molybdenum thermal ALD on the Mo(110) surface by alternating Mo(CO)6 and CH3CH2OH pulses, doses: 10 Pa for 2 s then 100 Pa for 10 s, with 5 s purges; a mean-field microkinetic model on optB88-vdW//rev-vdW-DF2 (worse than guessing on published processes) (remark: this model missed its lab check; the model has no sink for the precursor's carbon, so any that stays limits growth; saturation is unsure, as dense layers rebuild the surface; unlimited, CVD-like growth from an endless supply of gas, with solid C favoured); net number of Mo atoms deposited per unit area per cycle at 400 °C: 160 atoms/nm²
thermal ALD of Mo3Si on Si-terminated Mo3Si(110) from MoO2Br2, then SiH3Cl, doses: 10 Pa for 2 s then 100 Pa for 10 s, with 5 s purges; a mean-field microkinetic model on rev-vdW-DF2 (worse than guessing on published processes) (remark: this model missed its lab check; some by-products' volatility is assumed; saturation is unsure, as dense layers rebuild the surface; no growth of Mo3Si, with solid SiO2 favoured; that may be false, as this functional puts deposition too far uphill; not yet steady); net number of Mo atoms deposited per unit area per cycle at 100 °C: 0.0056 atoms/nm²; net number of Si atoms deposited per unit area per cycle at 100 °C: 0.011 atoms/nm²